First-principles data

HSE06+BSE predicts that ordered Sn$_{0.75}$Ge$_{0.25}$O$_2$ [P$\bar{4}$m2, no. 115] (pressurized to 2.5 GPa) has a refractive index at 589 nm with excitons of 1.956.